Calculated properties

CaMg2SeS2 (Immm) by ωB97X (remark: doubtful: it includes the strain energy of another functional's geometry) → mixing energy relative to CaMg2S3 and CaMg2Se3 in the Immm structure 5.627 meV/atom